Calculated properties

LaRhIr [Imma] / r2SCAN / volume per atom 18.9 Å3/atom